Relaxed structures from a DFT study of the reaction N2H4(g) + C2H5* → N2H3* + C2H6(g) (exchange with a surface group; the molecule's H atom bonds to the surface group's C atom, and the rest of the molecule stays on the surface) at a surface Ga atom on otherwise H-covered GaN(0001)

They can include metastable forms and reference structures, such as a clean host or a free molecule. Learned potentials proposed many of the starting structures, and made any amorphous part.

A slab (B3F9Ga48H20N50), relaxed in r2SCAN+rVV10 with the first 45 atoms held:
130
Lattice="11.0051 0 0 -5.5026 9.5307 0 0 0 27.5" pbc="T T F"
F 3.091 1.156 6
F 8.459 2.099 6
F -0.544 3.099 6
F -2.412 4.332 6
F 2.956 5.276 6
F 4.958 6.276 6
F 3.091 7.509 6
F -2.546 8.453 6
F -0.544 9.453 6
B 3.668 0 6.457
B -1.834 3.177 6.457
B 3.668 6.354 6.457
H 9.171 0 6.987
H 0.917 1.588 6.987
H 6.42 1.588 6.987
H 3.668 3.177 6.987
H 0.917 4.765 6.987
H 6.42 4.765 6.987
H -1.834 6.354 6.987
H -4.585 7.942 6.987
H 0.917 7.942 6.987
N 3.668 0 7.997
N 9.171 0 7.997
N 0.917 1.588 7.997
N 6.42 1.588 7.997
N -1.834 3.177 7.997
N 3.668 3.177 7.997
N 0.917 4.765 7.997
N 6.42 4.765 7.997
N -1.834 6.354 7.997
N 3.668 6.354 7.997
N -4.585 7.942 7.997
N 0.917 7.942 7.997
Ga 1.834 0 8.635
Ga 7.337 0 8.635
Ga -0.917 1.588 8.635
Ga 4.586 1.588 8.635
Ga 1.834 3.177 8.635
Ga 7.337 3.177 8.635
Ga -0.917 4.765 8.635
Ga 4.585 4.765 8.635
Ga -3.668 6.354 8.635
Ga 1.834 6.354 8.635
Ga -0.917 7.942 8.635
Ga 4.585 7.942 8.635
N 4.586 1.59 10.58
N 10.091 1.575 10.583
N 1.831 3.177 10.565
N 7.334 3.165 10.576
N -0.917 4.769 10.58
N 4.588 4.761 10.576
N -3.668 6.365 10.56
N 1.824 6.356 10.573
N -0.911 7.947 10.583
N 4.586 7.95 10.573
N -3.671 9.529 10.588
N 1.837 9.529 10.574
Ga 3.669 0.004 11.238
Ga 0.918 1.588 11.229
Ga 6.414 1.58 11.232
Ga 3.666 3.174 11.219
Ga 9.174 3.169 11.215
Ga 0.92 4.769 11.226
Ga 6.432 4.767 11.198
Ga -1.834 6.363 11.216
Ga 3.664 6.363 11.209
Ga 0.921 7.942 11.239
Ga 6.407 7.945 11.238
Ga 3.669 9.521 11.248
N 6.455 4.775 13.118
N -1.835 6.372 13.147
N 3.66 6.361 13.148
N 3.669 0.012 13.217
N 0.922 1.593 13.169
N 6.405 1.576 13.178
N 3.657 3.18 13.154
N 9.177 3.161 13.178
N 0.921 4.768 13.162
N 0.929 7.942 13.178
N 6.395 7.94 13.179
N 3.665 9.509 13.194
Ga 4.616 4.778 13.722
Ga 10.105 1.547 13.81
Ga 4.586 1.635 13.837
Ga 1.828 3.185 13.838
Ga 7.312 3.174 13.775
Ga -0.915 4.792 13.767
Ga 1.839 6.35 13.842
Ga -3.664 6.365 13.824
Ga -0.893 7.925 13.814
Ga -3.706 9.524 13.816
Ga 4.568 7.915 13.887
Ga 1.833 9.527 13.872
N 4.689 4.762 15.602
N 7.327 3.153 15.729
N -0.956 4.79 15.714
N -3.653 6.378 15.732
N 7.327 0.006 15.789
N -0.891 1.549 15.78
N 1.822 3.2 15.77
N 1.821 6.329 15.78
N -0.9 7.944 15.777
N -3.704 9.527 15.778
N 4.557 1.666 15.866
N 4.551 7.879 15.851
Ga 9.175 3.157 16.016
Ga 3.655 0.013 16.068
Ga 3.649 3.354 16.391
Ga 6.466 4.785 16.401
Ga 3.667 6.206 16.394
Ga 0.94 1.609 16.527
Ga 6.442 1.581 16.539
Ga 0.845 4.769 16.456
Ga -1.868 6.368 16.502
Ga 0.946 7.942 16.523
Ga 6.408 7.904 16.526
Ga 3.645 9.497 16.544
N 3.453 4.75 17.946
H 0.686 4.733 18.01
H 6.51 4.758 17.957
H -1.828 6.339 18.049
H 9.166 0.029 18.095
H 0.981 1.618 18.078
H 6.437 1.662 18.089
H -4.545 7.908 18.079
H 0.932 7.915 18.076
H 2.471 4.731 18.229
H 5.143 4.573 18.993
N 4.149 4.575 19.208
H 3.987 5.412 19.762

A slab (B3F9Ga48H20N50), relaxed in r2SCAN+rVV10 with the first 45 atoms held:
130
Lattice="11.0051 0 0 -5.5026 9.5307 0 0 0 27.5" pbc="T T F"
F 3.091 1.156 6
F 8.459 2.099 6
F -0.544 3.099 6
F -2.412 4.332 6
F 2.956 5.276 6
F 4.958 6.276 6
F 3.091 7.509 6
F -2.546 8.453 6
F -0.544 9.453 6
B 3.668 0 6.457
B -1.834 3.177 6.457
B 3.668 6.354 6.457
H 9.171 0 6.987
H 0.917 1.588 6.987
H 6.42 1.588 6.987
H 3.668 3.177 6.987
H 0.917 4.765 6.987
H 6.42 4.765 6.987
H -1.834 6.354 6.987
H -4.585 7.942 6.987
H 0.917 7.942 6.987
N 3.668 0 7.997
N 9.171 0 7.997
N 0.917 1.588 7.997
N 6.42 1.588 7.997
N -1.834 3.177 7.997
N 3.668 3.177 7.997
N 0.917 4.765 7.997
N 6.42 4.765 7.997
N -1.834 6.354 7.997
N 3.668 6.354 7.997
N -4.585 7.942 7.997
N 0.917 7.942 7.997
Ga 1.834 0 8.635
Ga 7.337 0 8.635
Ga -0.917 1.588 8.635
Ga 4.586 1.588 8.635
Ga 1.834 3.177 8.635
Ga 7.337 3.177 8.635
Ga -0.917 4.765 8.635
Ga 4.585 4.765 8.635
Ga -3.668 6.354 8.635
Ga 1.834 6.354 8.635
Ga -0.917 7.942 8.635
Ga 4.585 7.942 8.635
N 7.339 -0.001 10.573
N 4.587 1.59 10.58
N 10.091 1.576 10.583
N 1.831 3.177 10.565
N 7.334 3.166 10.576
N -0.916 4.769 10.58
N 4.588 4.761 10.576
N -3.668 6.365 10.561
N 1.824 6.356 10.573
N -0.911 7.947 10.583
N 4.587 7.951 10.573
N -3.671 9.528 10.587
Ga 3.668 0.003 11.237
Ga 0.918 1.588 11.228
Ga 6.415 1.581 11.232
Ga -1.831 3.169 11.217
Ga 3.666 3.174 11.219
Ga 0.92 4.769 11.226
Ga 6.432 4.767 11.201
Ga -1.834 6.362 11.217
Ga 3.664 6.363 11.209
Ga 0.921 7.942 11.238
Ga 6.408 7.944 11.238
Ga 3.669 9.522 11.246
N 6.453 4.775 13.122
N -1.835 6.37 13.149
N 3.659 6.362 13.147
N 3.668 0.011 13.215
N 0.922 1.592 13.168
N 6.407 1.578 13.178
N 3.657 3.18 13.155
N 9.177 3.162 13.18
N 0.922 4.767 13.162
N 0.928 7.944 13.176
N 6.396 7.939 13.179
N 3.664 9.51 13.192
Ga 4.613 4.778 13.725
Ga 10.104 1.548 13.81
Ga 4.587 1.633 13.833
Ga 1.827 3.183 13.837
Ga 7.313 3.175 13.779
Ga -0.911 4.792 13.772
Ga -3.663 6.364 13.827
Ga 1.837 6.352 13.838
Ga -0.894 7.925 13.814
Ga -3.706 9.523 13.816
Ga 4.569 7.917 13.883
Ga 1.833 9.528 13.871
N 4.684 4.762 15.605
N 7.332 3.155 15.736
N -0.941 4.79 15.718
N -3.649 6.375 15.737
N 7.327 0.007 15.787
N -0.892 1.549 15.779
N 1.821 3.194 15.771
N 1.817 6.336 15.776
N -0.9 7.943 15.777
N 4.552 7.882 15.844
N -3.705 9.525 15.777
N 4.559 1.661 15.858
Ga -1.822 3.161 16.018
Ga 3.655 0.011 16.066
Ga 3.642 3.343 16.381
Ga 6.469 4.785 16.402
Ga 3.654 6.212 16.377
Ga 0.937 1.604 16.527
Ga 6.442 1.581 16.538
Ga 0.871 4.769 16.468
Ga -1.86 6.364 16.503
Ga 0.944 7.946 16.522
Ga 6.407 7.903 16.526
Ga 3.645 9.496 16.541
N 3.637 4.739 17.934
H 0.661 4.738 18.007
H 6.425 4.752 17.967
H 9.165 0.026 18.092
H 0.976 1.616 18.079
H 6.432 1.654 18.088
H -1.826 6.334 18.051
H -4.546 7.913 18.077
H 0.936 7.913 18.075
H 4.637 4.711 18.156
H 2.004 4.64 19.064
N 3.007 4.589 19.221
H 3.253 5.397 19.787
